Computed values

gas-phase negative ion formation via e⁻ + SiFCl₂Br → SiFCl₂ + Br⁻ was studied in ωB97M-V//ωB97X-D3(BJ) (remark: not checked against measurements), where its 0 K thermochemical limit for the reaction equals 0.80 eV.